Within r2SCAN shifted to the HSE06 gap, Rb2TcH9 (space group P-62m) is found to have a refractive index in the long-wavelength limit of 1.70, an optical permittivity ε$_{opt}$ of 2.90, a refractive index at 589 nm of 1.73, a long-wavelength Δn of 0.001, a Δn(589 nm) of 0.000 and an Abbe number V$_{d}$ of 36. Pb2ZnO2I2 (space group C2/m) was studied in r2SCAN+rVV10 shifted to the HSE06 gap, where its refractive index in the long-wavelength limit equals 2.47, its optical permittivity ε$_{opt}$ equals 6.11, its refractive index at 589 nm equals 2.63, its long-wavelength Δn equals 0.230, its Δn(589 nm) equals 0.293 and its Abbe number V$_{d}$ equals 12. Within r2SCAN shifted to the HSE06 gap, AgK$_{3}$O$_{2}$ (space group Ibam) is found to have a refractive index in the long-wavelength limit of 1.86, an optical permittivity ε$_{opt}$ of 3.45, a refractive index at 589 nm of 1.93, a long-wavelength Δn of 0.033, a Δn(589 nm) of 0.035 and an Abbe number V$_{d}$ of 16. Within r2SCAN shifted to the HSE06 gap with spin–orbit coupling, rubidium lead bromide (RbPbBr$_{3}$) (space group Pnma) is found to have a refractive index in the long-wavelength limit of 2.05, an optical permittivity ε$_{opt}$ of 4.19, a refractive index at 589 nm of 2.15, a long-wavelength Δn of 0.079, a Δn(589 nm) of 0.096 and an Abbe number V$_{d}$ of 12. Fe$_{4}$Mn$_{9}$O$_{24}$ (space group Cm) was studied in r2SCAN+U shifted to the HSE06 gap, where its refractive index in the long-wavelength limit equals 2.41, its optical permittivity ε$_{opt}$ equals 5.83, its refractive index at 589 nm equals 2.59, its long-wavelength Δn equals 0.038, its Δn(589 nm) equals 0.054 and its direct absorption edge (α = 1 μm⁻¹) equals 2.76 eV. Within r2SCAN+rVV10 shifted to the HSE06 gap, Na2MgI2Br2 (space group Cmmm) is found to have a refractive index in the long-wavelength limit of 1.84, an optical permittivity ε$_{opt}$ of 3.37, a refractive index at 589 nm of 1.88, a long-wavelength Δn of 0.025, a Δn(589 nm) of 0.030 and an Abbe number V$_{d}$ of 29. Within r2SCAN+rVV10 shifted to the HSE06 gap, C$_{16}$H$_{13}$N$_{3}$O$_{2}$ (space group P$\bar{1}$) is found to have a refractive index in the long-wavelength limit of 1.84, an optical permittivity ε$_{opt}$ of 3.39, a refractive index at 589 nm of 1.91, a long-wavelength Δn of 0.402, a Δn(589 nm) of 0.475 and an Abbe number V$_{d}$ of 13. Ge$_{2}$N$_{3}$Na (space group Cmc2$_{1}$) was studied in r2SCAN shifted to the HSE06 gap, where its refractive index in the long-wavelength limit equals 2.08, its optical permittivity ε$_{opt}$ equals 4.34, its refractive index at 589 nm equals 2.13, its long-wavelength Δn equals 0.050, its Δn(589 nm) equals 0.056 and its Abbe number V$_{d}$ equals 29. Within r2SCAN+U+rVV10 shifted to the HSE06 gap, Li2PbMoCl8 (space group P-1) is found to have a refractive index in the long-wavelength limit of 2.01, an optical permittivity ε$_{opt}$ of 4.03, a refractive index at 589 nm of 2.00, a long-wavelength Δn of 0.164, a Δn(589 nm) of 0.344 and a direct absorption edge (α = 1 μm⁻¹) of 1.67 eV. Within r2SCAN+rVV10 shifted to the HSE06 gap, Cl$_{6}$NaNpRb$_{2}$ (space group P2$_{1}$/c) is found to have a refractive index in the long-wavelength limit of 1.63, an optical permittivity ε$_{opt}$ of 2.66, a refractive index at 589 nm of 1.65, a long-wavelength Δn of 0.015, a Δn(589 nm) of 0.018 and an Abbe number V$_{d}$ of 45. CaO$_{8}$TeTi$_{2}$ (space group C2/m) was studied in r2SCAN shifted to the HSE06 gap, where its refractive index in the long-wavelength limit equals 2.03, its optical permittivity ε$_{opt}$ equals 4.12, its refractive index at 589 nm equals 2.08, its long-wavelength Δn equals 0.180, its Δn(589 nm) equals 0.196 and its Abbe number V$_{d}$ equals 28. MgMnO$_{6}$V$_{2}$ (space group Cm) was studied in r2SCAN+U shifted to the HSE06 gap, where its refractive index in the long-wavelength limit equals 2.13, its optical permittivity ε$_{opt}$ equals 4.52, its refractive index at 589 nm equals 2.31, its long-wavelength Δn equals 0.306, its Δn(589 nm) equals 0.429 and its direct absorption edge (α = 1 μm⁻¹) equals 2.50 eV. AgAlCdTe$_{3}$ (space group Cm) was studied in r2SCAN+rVV10 shifted to the HSE06 gap, where its refractive index in the long-wavelength limit equals 2.73, its optical permittivity ε$_{opt}$ equals 7.46, its refractive index at 589 nm equals 3.05, its long-wavelength Δn equals 0.050, its Δn(589 nm) equals 0.300 and its direct absorption edge (α = 1 μm⁻¹) equals 1.60 eV. Ag$_{8}$Ba$_{2}$S$_{7}$ (space group Pmn2$_{1}$) was studied in r2SCAN shifted to the HSE06 gap, where its refractive index in the long-wavelength limit equals 2.63, its optical permittivity ε$_{opt}$ equals 6.91, its refractive index at 589 nm equals 3.00, its long-wavelength Δn equals 0.095, its Δn(589 nm) equals 0.220 and its direct absorption edge (α = 1 μm⁻¹) equals 2.15 eV. Within r2SCAN shifted to the HSE06 gap, TlIn2NpO8 (space group Cmmm) is found to have a refractive index in the long-wavelength limit of 2.22, an optical permittivity ε$_{opt}$ of 4.91, a refractive index at 589 nm of 2.32, a long-wavelength Δn of 0.179, a Δn(589 nm) of 0.212 and a direct absorption edge (α = 1 μm⁻¹) of 2.90 eV. P4O7Se (space group P-1) was studied in r2SCAN+rVV10 shifted to the HSE06 gap, where its refractive index in the long-wavelength limit equals 1.82, its optical permittivity ε$_{opt}$ equals 3.30, its refractive index at 589 nm equals 1.86, its long-wavelength Δn equals 0.234, its Δn(589 nm) equals 0.266 and its Abbe number V$_{d}$ equals 28. Within r2SCAN+rVV10 shifted to the HSE06 gap, Br$_{6}$CeNa$_{2}$ (space group P$\bar{3}$1c) is found to have a refractive index in the long-wavelength limit of 1.90, an optical permittivity ε$_{opt}$ of 3.61, a refractive index at 589 nm of 2.02, a long-wavelength Δn of 0.019, a Δn(589 nm) of 0.023 and a direct absorption edge (α = 1 μm⁻¹) of 2.85 eV. ordered Hg$_{0.5}$Cd$_{0.5}$S (space group P$\bar{4}$m2) was studied in r2SCAN+rVV10 shifted to the HSE06 gap, where its refractive index in the long-wavelength limit equals 2.58, its optical permittivity ε$_{opt}$ equals 6.67, its refractive index at 589 nm equals 2.68, its long-wavelength Δn equals 0.012, its Δn(589 nm) equals 0.005 and its direct absorption edge (α = 1 μm⁻¹) equals 1.25 eV. Within r2SCAN shifted to the HSE06 gap, TiTaSbO6 (space group P-31c) is found to have a refractive index in the long-wavelength limit of 2.49, an optical permittivity ε$_{opt}$ of 6.20, a refractive index at 589 nm of 2.71, a long-wavelength Δn of 0.037, a Δn(589 nm) of 0.049 and a direct absorption edge (α = 1 μm⁻¹) of 2.28 eV. Br$_{6}$In$_{2}$Pb (space group R3) was studied in r2SCAN+rVV10 shifted to the HSE06 gap, where its refractive index in the long-wavelength limit equals 2.15, its optical permittivity ε$_{opt}$ equals 4.63, its refractive index at 589 nm equals 2.25, its long-wavelength Δn equals 0.019, its Δn(589 nm) equals 0.024 and its Abbe number V$_{d}$ equals 15. Ca$_{3}$MoO$_{6}$ (space group P2$_{1}$/c) was studied in r2SCAN shifted to the HSE06 gap, where its refractive index in the long-wavelength limit equals 2.13, its optical permittivity ε$_{opt}$ equals 4.53, its refractive index at 589 nm equals 2.21, its long-wavelength Δn equals 0.036, its Δn(589 nm) equals 0.044 and its Abbe number V$_{d}$ equals 17. Ca$_{2}$FeNpO$_{6}$ (space group P$\bar{1}$) was studied in r2SCAN+U shifted to the HSE06 gap, where its refractive index in the long-wavelength limit equals 2.20, its optical permittivity ε$_{opt}$ equals 4.85, its refractive index at 589 nm equals 2.40, its long-wavelength Δn equals 0.089, its Δn(589 nm) equals 0.209 and its direct absorption edge (α = 1 μm⁻¹) equals 2.25 eV. K2WBr4F2 (space group C2/m) was studied in r2SCAN+U+rVV10 shifted to the HSE06 gap, where its refractive index in the long-wavelength limit equals 1.87, its optical permittivity ε$_{opt}$ equals 3.49, its refractive index at 589 nm equals 1.93, its long-wavelength Δn equals 0.203, its Δn(589 nm) equals 0.257 and its direct absorption edge (α = 1 μm⁻¹) equals 3.09 eV. SrSc2Se4 (space group P2/m) was studied in r2SCAN+rVV10 shifted to the HSE06 gap, where its refractive index in the long-wavelength limit equals 2.55, its optical permittivity ε$_{opt}$ equals 6.48, its refractive index at 589 nm equals 2.83, its long-wavelength Δn equals 0.189, its Δn(589 nm) equals 0.344 and its direct absorption edge (α = 1 μm⁻¹) equals 2.63 eV. LuPrSe$_{3}$ (space group Cmcm) was studied in r2SCAN+rVV10 shifted to the HSE06 gap, where its refractive index in the long-wavelength limit equals 2.74, its optical permittivity ε$_{opt}$ equals 7.53, its refractive index at 589 nm equals 3.11, its long-wavelength Δn equals 0.088, its Δn(589 nm) equals 0.224 and its direct absorption edge (α = 1 μm⁻¹) equals 2.13 eV. Within r2SCAN shifted to the HSE06 gap, F$_{6}$LiPbRb (space group P$\bar{3}$1c) is found to have a refractive index in the long-wavelength limit of 1.45, an optical permittivity ε$_{opt}$ of 2.11, a refractive index at 589 nm of 1.47, a long-wavelength Δn of 0.016, a Δn(589 nm) of 0.017 and an Abbe number V$_{d}$ of 48. Within r2SCAN shifted to the HSE06 gap, NaInO2 (space group R-3m) is found to have a refractive index in the long-wavelength limit of 1.86, an optical permittivity ε$_{opt}$ of 3.44, a refractive index at 589 nm of 1.90, a long-wavelength Δn of 0.074, a Δn(589 nm) of 0.080 and an Abbe number V$_{d}$ of 29. C19H16ClNO2 (space group P-1) was studied in r2SCAN+rVV10 shifted to the HSE06 gap, where its refractive index in the long-wavelength limit equals 1.82, its optical permittivity ε$_{opt}$ equals 3.31, its refractive index at 589 nm equals 1.89, its long-wavelength Δn equals 0.344, its Δn(589 nm) equals 0.411 and its Abbe number V$_{d}$ equals 15. As$_{3}$Ba$_{2}$Ta (space group Cmce) was studied in r2SCAN+rVV10 shifted to the HSE06 gap, where its refractive index in the long-wavelength limit equals 3.44, its optical permittivity ε$_{opt}$ equals 11.8, its refractive index at 589 nm equals 3.53, its long-wavelength Δn equals 0.721, its Δn(589 nm) equals 1.226 and its direct absorption edge (α = 1 μm⁻¹) equals 0.68 eV. Y3PO3 (space group C2/m) was studied in r2SCAN shifted to the HSE06 gap, where its refractive index in the long-wavelength limit equals 2.49, its optical permittivity ε$_{opt}$ equals 6.20, its refractive index at 589 nm equals 2.78, its long-wavelength Δn equals 0.330, its Δn(589 nm) equals 0.710 and its direct absorption edge (α = 1 μm⁻¹) equals 2.34 eV. Li2CaCdSb2 (space group Pmc21) was studied in r2SCAN shifted to the HSE06 gap, where its refractive index in the long-wavelength limit equals 3.30, its optical permittivity ε$_{opt}$ equals 10.9, its refractive index at 589 nm equals 4.14, its long-wavelength Δn equals 0.021, its Δn(589 nm) equals 0.301 and its direct absorption edge (α = 1 μm⁻¹) equals 1.35 eV. Within r2SCAN shifted to the HSE06 gap, AlHO$_{5}$S (space group C2/c) is found to have a refractive index in the long-wavelength limit of 1.61, an optical permittivity ε$_{opt}$ of 2.60, a refractive index at 589 nm of 1.62, a long-wavelength Δn of 0.031, a Δn(589 nm) of 0.031 and an Abbe number V$_{d}$ of 96.